cubic sodium thioantimonate (Na3SbS4) (No. 215); r²SCAN (remark: without LO-TO splitting); top zone-centre optical mode: 364 cm^-1
rhombohedral SnZnSe2 (No. 160); rev-vdW-DF2 (remark: without LO-TO splitting); top zone-centre optical mode: 239 cm^-1
rhombohedral YZnNS (No. 166); HSE06+D3(BJ) (remark: without LO-TO splitting); top zone-centre optical mode: 497 cm^-1
tetragonal HgAg2SiTe4 (No. 121); PBEsol (remark: without LO-TO splitting); top zone-centre optical mode: 339 cm^-1
rhombohedral Cd7S2Se2Te3 (No. 160), keeping the Hg7S2Se2Te3 lattice; Stillinger-Weber (force field) (remark: without LO-TO splitting); top zone-centre optical mode: 346 cm^-1
rhombohedral W2TiSi2C5 (No. 160); r²SCAN (remark: without LO-TO splitting); top zone-centre optical mode: 757 cm^-1
tetragonal SnTe3 (No. 123); PBEsol (remark: without LO-TO splitting); top zone-centre optical mode: 147 cm^-1
orthorhombic La3Bi2Se (No. 71), keeping the La3Bi2Te lattice; PBEsol (remark: without LO-TO splitting); top zone-centre optical mode: 132 cm^-1
In3B2NP4 (R3m); PET-MAD-S 1.6 (machine-learned potential) (remark: without LO-TO splitting); top zone-centre optical mode: 715 cm^-1
ZnCrF6 (R-3); PBEsol (remark: without LO-TO splitting); top zone-centre optical mode: 627 cm^-1
tetragonal BaAu2O4 (No. 88); PBEsol (remark: without LO-TO splitting); top zone-centre optical mode: 619 cm^-1
cubic TiAuAl (No. 216); LDA (remark: without LO-TO splitting); top zone-centre optical mode: 286 cm^-1
trigonal MgYAu2Cd2 (No. 164), (0001)-plane biaxial strain: +1.5%, cell clamped out of plane; PET-MAD-S 1.6 (machine-learned potential) (remark: without LO-TO splitting); top zone-centre optical mode: 223 cm^-1
tetragonal Ba2LaAgF8 (No. 139); PBEsol (remark: without LO-TO splitting); top zone-centre optical mode: 387 cm^-1
orthorhombic CsNa2Bi (No. 59), uniaxially strained by -1.5% along [010], zero transverse strain; MACE-MPA-0 (machine-learned potential) (remark: without LO-TO splitting); top zone-centre optical mode: 171 cm^-1
tetragonal MgSnO2 (No. 107), (100) plane strained biaxially by +0.5%; HSE06+D3 (remark: without LO-TO splitting); top zone-centre optical mode: 594 cm^-1